Task: estimate the PBEsol0 result for Li$_4$Ge$_2$S$_3$O$_3$ (space group P1, no. 1) (remark: doubtful: it includes the strain energy of another functional's geometry).
Answer: mixing enthalpy with respect to Imm2 Li$_2$GeO$_3$ and Imm2 Li$_2$GeS$_3$ 143.6 meV/atom